Compound	Space group	System	Theory	Remark	Result
nitratine (NaNO3)	-	neutral missing Na atom, 40-atom cell	DFT (LDA)	-	net spin moment of the cell 1 μB; largest spin moment on one atom 0.055 μB
SnHgSeTe	Pm	Hg-site Ga (next to 1 Se and 5 Te), under -1.6% of biaxial strain in the (100) plane ({100} on the underlying tetragonal axes), 1 in 8	DFT (LDA)	doubtful	substitution energy -0.26 eV
TlBiF4	P-42_1m	-	DFT-PBEsol	-	hole mass (harmonic mean over directions) 0.896 m_e
ordered W0.25Mo0.75S1.5Se0.5	P3m1	neutral W-on-Mo antisite defect (site 2 of 3), 36-atom cell	DFT-PBE	-	calculated widest gap near the Fermi level 0.241 eV; calculated gap between filled and empty levels 0.241 eV
ordered Sb2Se0.5Te2.5	P2/m	-	HSEsol	-	calculated band gap 0.27 eV
Cd2Zn8Te3S3Se4	Pm	-	Stillinger-Weber (force field)	-	shear modulus (Hill average) 31.73 GPa; Young's modulus (Hill average) 83.01 GPa; highest zone-centre vibration of the computed cell 423.3 cm⁻¹; energy of mixing from CdZn4S3Se2 and CdZn4Te3Se2 in the Cm structure 8.787 meV/atom; Poisson's ratio (Hill average) 0.308; longitudinal speed of sound in a polycrystal 4.679 km/s
Ge	-	-	DFT-PBE	-	density of states within about 0.4 eV of the Fermi level 0.034 states/eV per atom
Sb2Te2Se	-	sheet	DFT-PBE	doubtful: it includes the strain energy of another functional's geometry	energy of mixing from Sb2Se3 and Sb2Te3 as such sheets -5.093 meV/atom
In4Ga2As3Sb3	C2	-	PET-MAD-S 1.6 (machine-learned potential)	-	shear modulus (Hill average) 26.22 GPa; Young's modulus (Hill average) 66.99 GPa; highest zone-centre vibration of the computed cell 230.0 cm⁻¹; Poisson's ratio (Hill average) 0.277; Vickers hardness (empirical estimate) 3.960 GPa; longitudinal speed of sound in a polycrystal 3.902 km/s
CoNi3Al4	Im-3m	Sn substituting for Al, 1 in 16	DFT-r2SCAN	-	density of states within about 0.4 eV of the Fermi level 0.363 states/eV per atom; spin polarisation near the Fermi level -12.61 %; net spin moment of the cell 6.133 μB; largest spin moment on one atom 1.222 μB
ordered Ge0.5Sn0.5O2	P2_1/c	neutral missing Ge atom, 36-atom cell	DFT-HSE06	-	calculated widest gap near the Fermi level 1.021 eV; calculated gap between filled and empty levels 0.982 eV; net spin moment of the cell 4 μB; largest spin moment on one atom 0.698 μB
ordered AlTe0.5Se0.5	-	Se-site Sb in a sheet, 1 in 9	DFT-PBEsol	doubtful	electron affinity 4.98 eV